Calculations on Al(Me-amd)Cl2 surface species on Al/Co-terminated CoAl(110) (Me-amd: N,N'-dimethylacetamidinate) with rev-vdW-DF2 yield a shortest Al–Co bond length between adsorbate and surface of 2.28 Å, a shortest Al_ads–Al_surf distance of 2.98 Å, a shortest N–Al bond length between adsorbate and surface of 2.03 Å, a shortest N–Co bond length between adsorbate and surface of 2.12 Å, a shortest Cl–Co bond length between adsorbate and surface of 2.43 Å and an adsorbate Al–N bond length of 1.98 Å.